Simulation summary

wurtzite AlN doped with 16.7% In on the cation sites, (0001) epitaxial film, +1% biaxial strain, alloy modeled by one Al40In8N48 SQS
functional: r2SCAN+rVV10
remark: this method missed its lab check
ε∞,⊥: 4.62
high-frequency dielectric constant parallel to the c axis: 4.80

Al(CH3)3 on the Al/Rh-terminated (110) surface of RhAl
functional: rev-vdW-DF2
remark: this method missed its lab check
ΔE_ads (negative for stable adsorption): -1.47 eV
E_form (ref. Al(s), CH4(g), H2(g)): 0.54 eV

gas-phase reaction MoO2(OH)2 → MoO2(OH) + OH
functional: ωB97M-V//PBE0-D3(BJ)
remark: not checked against measurements
BDE at 298 K: 443.7 kJ mol⁻¹
ΔG_rxn at 298 K and 1 bar: 394 kJ mol⁻¹
ΔG_rxn at 500 K and 1 bar: 360 kJ mol⁻¹
ΔG_rxn at 700 K and 1 bar: 327 kJ mol⁻¹

tetragonal Ti2N (space group #136), Co interstitial
functional: optB86b-vdW on r2SCAN geometries
remark: not checked against measurements
solution energy of Co relative to bulk Co: 2.53 eV